{"formula": "Ni4Ga3Ge4", "sg": "R3m", "xc": "LDA", "volume [Å³/atom]": 13.9}
{"formula": "Pd7PtIn2Al2", "sg": "Pm", "xc": "r²SCAN+rVV10", "volume [Å³/atom]": 15.3}